Computed values

Q: What does GGA-PBEsol give for a (111) thin film of TiAl₃ (titanium trialuminide) (about 9 Å thick)?
A: The unit-cell parameter a is 5.589 Å, the mean distance to the closest neighbouring atom is 2.718 Å and the thickness t measured between outermost atomic centres is 7.213 Å.

Q: What does GGA-PBEsol give for Ba₄PbAt₄(110) (C2/m) (9.6 Å film)?
A: The specific surface energy is 0.38 J m-2.

Q: What does GGA-PBEsol give for a neutral I vacancy (site 2 of 2) in GaI2 (C2) (48-atom cell, I-rich)?
A: The E_f is 2.03 eV.

Q: What does rev-vdW-DF2 give for the (11-20) surface of Hf2CSe (P63/mmc) (5.1 Å film)?
A: The theoretical band-gap energy is 0.00 eV.

Task: estimate the GGA-PBEsol result for neutral interstitial hafnium in ordered Zr₀.₇₅Hf₀.₂₅O₂ (Pmm2) (24-atom cell, from the pure elements) (remark: doubtful).
Answer: E_f 2.57 eV

Q: What does PBEsol+DMFT give for the nickel bismuth selenide Ni₃Bi₂Se₂ (I2₁3)?
A: The largest local d moment surviving at long times in the paramagnet is 0.026 Bohr magnetons and the maximum instantaneous local moment of a d shell is 0.976 Bohr magnetons.

Task: estimate the HSE06 result for the yttrium copper silicide YCu₂Si₂ (I4/mmm).
Answer: electronic DOS in a window of about ±0.2 eV centered on the Fermi energy 0.187 states/eV per atom

Q: What does HISS give for the (112̄0) facet of Ir-Co compound IrCo (P6̄m2) (7.9 Å film)?
A: The WF is 4.28 eV.